HSEsol predicts that TlScSe2 (R-3m) has a theoretical least direct gap of 1.85 eV, a density of 6.72 g/cm³ and an energy above competing phases of -36 meV/atom.

r2SCAN meta-GGA gives EuMn2P2 (P-3m1, #164) a largest atomic moment of 6.69 μB, a magnetisation of 0.00 T and a size of the spin polarisation at Fermi level of 0.0 %.